Computed values

epsilon-Co (space group P4132) | r²SCAN | DOS within ~0.4 eV of EF 0.906 states/eV per atom | degree of spin polarisation around EF -71.65 % | maximum site-projected spin moment 1.864 Bohr magnetons [observed: Co (phase not stated): ordered moment 1.71 μB (for Co, spin moment, 3d plus 4s, neutron diffraction)]
ordered Ge0.5Si0.5O2 (space group P63), +3% uniaxial strain along [0001] | GGA-PBEsol | mean strain normal to the load axis -1.151 %